Computed values

r2SCAN run on LaGdLu₂Co₄Si₄ in Imm2, No. 44 finished: energy of mixing ΔE_mix (reference states: LaLuCo₂Si₂ and GdLuCo₂Si₂, both in space group Imma) = 12.52 meV/atom, Poisson's ratio (Hill) = 0.223, longitudinal acoustic velocity (polycrystalline average) = 4.262 km s⁻¹, polycrystalline transverse sound velocity = 2.544 km s⁻¹, Θ_D (elastic) = 320.9 K